Calculated properties

We ran r2SCAN-L on TaMoAsP in Imm2 and found that its density of states within about 0.2 eV of the Fermi energy is 0.388 states/eV per atom and its avg. Fermi velocity vF is 4.603 10⁵ m/s. When TiTaNb2N4 in P4mm is calculated with DFT (PBEsol) (remark: without LO-TO splitting), the highest phonon wavenumber at q = 0 (without LO–TO splitting) is 622 1/cm. When MgZrAg in P4/nmm is calculated with DFT (r2SCAN), the ρ(300 K) is 10.3 μΩ cm. When LiMgHgAs in F-43m is calculated with WC, the polycrystalline longitudinal sound velocity is 3.687 km/s, the vt (polycrystal) is 1.953 km/s and the Debye temperature from elastic constants is 245.3 K. We ran DFT (LDA) on InB3Sb4 in Cm and found that its density of states within about 0.2 eV of the Fermi energy is 0.106 states/eV per atom. When Ba2ScSbO6 in Fm-3m (+0.75% biaxial strain in the (001) plane) is calculated with DFT (PBEsol), the lowest zone-centre optic mode frequency (negative when imaginary) is 96.89 1/cm, the average high-frequency dielectric constant is 4.617, the polarization-averaged long-wavelength refractive index is 2.149 and the ne − no is 0.003. When RbCsAuBi in Ama2 is calculated with DFT (PBEsol), the volume is 40.4 Å3/atom. We ran PET-OMAD-S (machine-learned potential) on ZrMo2N3 in P-6m2 and found that its formation energy from the elements is -0.87 eV per atom. When BSeF in Amm2 is calculated with RS-DDH, the computed bandgap is 4.18 eV. When VMoPt4 in Pmmm is calculated with DFT (LDA), the density of states within about 0.4 eV of the Fermi energy is 0.674 states/eV per atom. We ran hybrid DFT (HSE06) on Sr3CaBr8 in I4/mmm (+3% uniaxial strain along [001]) and found that its lattice constant a is 7.314 Å, its c is 15.14 Å, its ρ_calc is 3.865 g/cm^3, its ⟨dNN⟩ is 3.172 Å, its smallest first-neighbour distance of bromine is 3.155 Å and its longest Br–X distance (X = first-shell neighbor) is 3.846 Å. When Ag2ZrTeO6 in R3 is calculated with DFT (PBEsol) (remark: doubtful), the static εr is 14.2. We ran r2SCAN+rVV10 on InSe in C2/m (+0.75% biaxial strain in the (100) plane) (remark: doubtful: it relaxed to a cell whose proportions differ from the given one's by over 8%) and found that its volume is 27.0 Å3/atom. When Pt5Au in P4/mmm (at 15 GPa) is calculated with DFT (r2SCAN), the lowest zone-centre optic mode frequency (negative when imaginary) is 53.33 1/cm. When In5GaSb5As in P3m1 is calculated with hybrid DFT (HSE06), the computed bandgap is 0.00 eV. When MgZr2C in R-3m is calculated with PET-OMAD-S (machine-learned potential) (remark: without LO-TO splitting), the highest phonon wavenumber at q = 0 (without LO–TO splitting) is 580 1/cm. We ran DFT (PBEsol) on LuOH in R-3m and found that its computed Eg^dir is 3.402 eV. We ran DFT (PBEsol) on full-Heusler NbFe2Al in Fm-3m (+2% biaxial strain in the (110) plane, other dimensions held) (remark: doubtful: the gap is so narrow that the bands may be crossed or inverted) and found that its computed Eg^dir is 0.059 eV. We ran DFT (PBEsol) on GaAl2N3 in P3m1 (-1% biaxial strain in the (0001) plane) and found that its lowest zone-centre optic mode frequency (negative when imaginary) is 143.6 1/cm, its directionally averaged lattice thermal conductivity κL at room temperature is 140.9 W/m-K, its κL perpendicular to c at room temperature is 170.1 W/m-K, its lattice thermal conductivity in the c direction at room temperature is 82.48 W/m-K and its average lattice thermal conductivity of the isotopically pure crystal at room temperature is 148.9 W/m-K. When Al3PAsSb in C222_1 (at 4.5 GPa) is calculated with DFT (PBEsol) (remark: without LO-TO splitting), the highest phonon wavenumber at q = 0 (without LO–TO splitting) is 453 1/cm. We ran PET-OMAD-S+D3(BJ) (machine-learned potential) on BaSWO6 in P3 and found that its G_Hill is 20.43 GPa, its VRH Young's modulus is 53.99 GPa, its elastic stiffness constant C11 is 89.79 GPa, its elastic stiffness constant C12 is 58.17 GPa, its elastic stiffness constant C13 is 35.41 GPa and its elastic stiffness constant C33 is 50.68 GPa. We ran DFT (LDA) on SrCaAuAs in F-43m and found that its computed Eg^dir is 0.527 eV. When KAcPH in P4/nmm is calculated with hybrid DFT (HSE06), the volume is 23.1 Å3/atom. We ran DFT (PBEsol) on GaPTe2Se2 in P1 (remark: without LO-TO splitting) and found that its highest phonon wavenumber at q = 0 (without LO–TO splitting) is 380 1/cm. We ran DFT (PBEsol) on CaO2 in Immm (-2.25% biaxial strain in the (100) plane) and found that its strain energy is 7.252 meV/atom and its average in-plane stress (tensile positive) is -3.954 GPa. When TiTaMnNi in F-43m (-0.5% biaxial strain in the (001) plane) is calculated with DFT (r2SCAN), the lowest zone-centre optic mode frequency (negative when imaginary) is 174.8 1/cm. When Ti2RhSi2 in P4/mbm is calculated with r2SCAN+D3(BJ)-ATM, the formation energy from the elements is -0.96 eV per atom. When Ti4CdAg in P4/mmm is calculated with MACE-MPA-0 (machine-learned potential), the lowest zone-centre optic mode frequency (negative when imaginary) is 68.33 1/cm. When VCu in P2_1/m is calculated with DFT (PBEsol) (remark: doubtful), the avg. Fermi velocity vF is 2.909 10⁵ m/s. When Ga4AlAsBi4 in R3m is calculated with hybrid DFT (HSE06), the computed bandgap is 0.00 eV. We ran DFT (r2SCAN) on ScCo2Pb in Fm-3m and found that its elastic stiffness constant C12 is 69.25 GPa, its elastic stiffness constant C44 is 79.11 GPa, its highest spin magnetic moment among all atomic sites is 1.112 Bohr magnetons, its polycrystalline Poisson's ratio ν (Hill average) is 0.235, its polycrystalline longitudinal sound velocity is 4.434 km/s and its vt (polycrystal) is 2.609 km/s. We ran DFT (PBEsol) on PbRuTeO6 in P312 (+2% biaxial strain in the (0001) plane) and found that its lowest zone-centre optic mode frequency (negative when imaginary) is 77.51 1/cm.